First-principles data

Q: What does r2SCAN+rVV10 give for a P4mm BaTiO3(001) ferroelectric capacitor with SrO-terminated SrRuO3(001) top and bottom electrodes in short circuit (21 cation planes thick, ending in TiO2, cubic perovskite SrRuO3 strained to fit the film, abrupt single-domain model, at the interface that the polarization points away from) (remark: not checked against measurements)?
A: The areal density of contacts from the film's Ti to the electrode's O is 6.4 per nm², the shortest length of contacts from the film's Ti to the electrode's O is 1.99 Å, the mean length of contacts from the film's Ti to the electrode's O is 1.99 Å, the areal density of contacts from the film's O to the electrode's Sr is 25.4 per nm², the shortest length of contacts from the film's O to the electrode's Sr is 2.69 Å and the mean length of contacts from the film's O to the electrode's Sr is 2.69 Å.